{"compound": "HfZrSi₂SeS", "space_group": "P4mm", "method": "PBE", "remark": "doubtful", "excess enthalpy over a mechanical mixture of P4mm HfZrSi₂S₂ and P4mm HfZrSi₂Se₂ [meV/atom]": 8.474}